Computed values

According to r2SCAN, Pd2RhSi [Fmmm] has a V_zz(Rh) of -3.81 ×10²¹ V/m², an asymmetry parameter η of the Rh EFG tensor of 0.77, a V_zz(Si) of -3.52 ×10²¹ V/m² and an asymmetry parameter η of the Si EFG tensor of 0.57.